DFT results

PET-OMAD-S (machine-learned potential) gives a neutral scandium-on-silver antisite (next to 5 Ag, 3 Sc and 2 Y) in YScAg4 (Cmmm) (36-atom supercell, elemental reference states) a defect formation enthalpy ΔH_f of 1.09 eV.
vdW-DF2 gives a neutral lithium-on-sodium antisite in NaLi2InF6 (R3) (40-atom supercell, elemental reference states) (remark: doubtful: it includes the strain energy of another functional's geometry) a defect formation enthalpy ΔH_f of -0.38 eV.